Zn2CdS2Se in P3m1, #156 by HSE06 (remark: doubtful) → calculated lowest direct band-gap energy E_dir 1.167 eV
Zr3Ti3Sn2P in P-62m, #189 by PBEsol → bulk modulus 132 GPa
Rh3Ir in Pm-3m, #221, -1.5% uniaxial strain along [001] by r²SCAN → density 15.12 g/cc, mean nearest-neighbour distance 2.680 angstrom, shortest bond length from Ir to its first coordination sphere 2.680 angstrom, distance from Ir to its farthest first-shell neighbor 2.707 angstrom, average strain perpendicular to the loading direction 0.471 %
ZrTi2Ni3Si3 in P3m1, #156, -1.5% biaxial strain in the (0001) plane by LC-ωPBE → calculated lowest direct band-gap energy E_dir 5.716 eV
Ge4Sn in C2/m, #12 by LDA → D(E) averaged from about 0.2 eV below to about 0.2 eV above EF 0.020 states/eV per atom
HfTi3N4 in Pm-3m by r²SCAN → calculated band gap 0.00 eV
TaVW2 in P2/m, #10, on the lattice of TaNbW2 by HSE06 → calculated band gap 0.00 eV
SnPtS4 in P-3m1, #164, +4.5% uniaxial strain along [1-100], other dimensions held by SCAN0 → calculated band gap 2.19 eV
GaAl5PAs5 in P3m1, #156 by SevenNet-l3i5 (machine-learned potential) (remark: without LO-TO splitting) → top zone-centre optical mode 398 cm^-1
Ta2O5 in Cmmm, #65, +1% biaxial strain in the (001) plane by PBEsol → distance from Ta to its farthest first-shell neighbor 2.217 angstrom, (001) out-of-plane strain -0.107 %
InGaP2 in P3m1, #156, -2.25% uniaxial strain along [1-100], other dimensions held by r²SCAN → calculated band gap 1.06 eV [expt.: unstrained Ga0.5In0.5P (alloy, F-43m): band gap = 1.85 eV (direct)]
Ti3Pt4 in I4/mmm, #139, +1.6% uniaxial strain along [100] by r²SCAN (remark: without LO-TO splitting) → top zone-centre optical mode 271 cm^-1
KRb2Nb3O9 in P3m1, #156 by r2SCANh → calculated band gap 3.70 eV
Pd4SiGe in Imma, #74 by LDA → D(E) averaged from about 0.4 eV below to about 0.4 eV above EF 0.205 states/eV per atom
Sb3GaS4Te2 in Cm, #8 by HSE06 → cell volume per atom 34.8 A^3/atom
In2GaNAs2 in Imm2 by r²SCAN → formation enthalpy -0.16 eV per atom
Ga2Al3P4As in Imm2, -2.4% biaxial strain in the (010) plane by r²SCAN → distance from As to its farthest first-shell neighbor 2.415 angstrom, (010) out-of-plane strain 1.495 %
Pb3Sn2SeTe4 in R-3m by HSE06 → calculated lowest direct band-gap energy E_dir 0.700 eV
Ti2NiAu in P4mm by HSE06 (remark: without LO-TO splitting) → top zone-centre optical mode 314 cm^-1
Zn2SiO4 in P-3m1 by PBEsol → bulk modulus 138 GPa
WMoPt2 in P4/mmm, #123, on the lattice of WMoRh2 by LDA → lowest optical-branch frequency at the BZ center (negative for an imaginary mode) 112.4 cm^-1
InAlP2 in I-42d, #122, -1.5% biaxial strain in the (001) plane by r²SCAN → cell volume per atom 22.6 A^3/atom
SnPt2S4Se2 in P3m1 by rVV10 → stiffness matrix element C33 34.97 GPa, stiffness matrix element C44 15.61 GPa, VRH Poisson's ratio 0.260
AgCu2Al3 in P-3m1, #164 by HSE06 → formation enthalpy -0.04 eV per atom